compound  space group  method  result
Cs3Rb2TlBr6  C2/m  r²SCAN+rVV10 shifted to the HSE06 gap  refractive index at long wavelengths 1.70; electronic permittivity 2.90; refractive index at 589 nm 1.74; birefringence at long wavelengths 0.004; birefringence at 589 nm 0.005; Abbe number 28
AuAg<sub>2</sub>K<sub>2</sub>  Immm  DFT (r2SCAN)  colour CIELAB (L*) 76; colour CIELAB (a*) 0.00; colour CIELAB (b*) -2; colour CIELAB (C*) 2
Ga<sub>2</sub>SrTe<sub>4</sub>  I4/m  r²SCAN+rVV10  electron mass (in the ab plane) 0.32 m_e; electron mass (along c) 0.24 m_e
CoCu<sub>2</sub>Ac<sub>3</sub>O<sub>9</sub>  P-3m1  r²SCAN+U  states at Fermi level with spin-orbit coupling 0.05 per eV per atom